Simulation summary

1. FeB-type hafnium monosilicide(210) slab: r2SCAN surface energy σ 1.58 J/m^2
2. Cu15Sb4BTe20 in I-4: r2SCAN heat of formation -0.05 eV atom⁻¹
3. LuFeCo in Imma: r2SCAN, from the Fermi surface direction-averaged plasma frequency 3.74 eV
4. Ca2PdSn(SO4)6 in R3: r2SCANh net spin moment 0.00 Bohr magnetons per atom
5. Zr7Pb3C4H4 in R-3m: PBEsol V/N 14.7 Å³ per atom
6. CuCdGaS3 in I-42d: HSE06 computed E_g (direct) 1.85 eV
7. barium diselenide (BaSe2) in I4/mcm: r2SCAN+rVV10 density ρ 5.25 g/cm^3, signed distance to the hull of all other phases (positive above) 12 meV per atom, energy of cohesion 4.17 eV atom⁻¹; vs lab value: BaSe2 (ThC2 type, C2/c): density = 4.94 g/cm³ (X-ray diffraction)
8. CuZnBeAlTe4 in I-4, H_i defect: the study of a defect (r2SCAN, against HSE06's band edges) formation energy of the defect with the Fermi level at mid-gap, under growth conditions that favour it 1.44 eV
9. KLi5Nb6O12 in P6_3/mmc: r2SCAN heat of formation -2.56 eV atom⁻¹
10. SnIr2Te2S in Pc: r2SCAN+rVV10 heat of formation -0.45 eV atom⁻¹
11. Ge4TeSe3 in R-3m: HSE06 computed E_g (direct) 0.60 eV, computed E_g (with SOC) 0.24 eV
12. KTlO2(10-17) slab in R-3m: r2SCAN surface energy σ 0.56 J/m^2
13. In2Ga4SeS5 in Cc: r2SCAN+rVV10 heat of formation -0.72 eV atom⁻¹
14. Be2(BO3)F(0001) slab in R-3c: r2SCAN surface energy σ 0.70 J/m^2
15. NiPt2Si3(021) slab in Pnma, no spin: r2SCAN surface energy σ 1.41 J/m^2
16. MoFeGe in F-43m: HSE06 computed E_g (direct) 1.31 eV, computed E_g (with SOC) 0.53 eV